Calculated properties

| Formula | Case | Functional | Remark | Et − Ev (0/-1), a-InGaZnO4 [eV] |
|---|---|---|---|---|
| N on O's site near the interface of amorphous SiO2 on amorphous InGaZnO4 (model 2) | 6.4 Å into the amorphous InGaZnO4 from interface 1 | HISS | one site in one model; a metastable level in HSE06; the same calculation in HSE06 missed its lab check | 1.81 |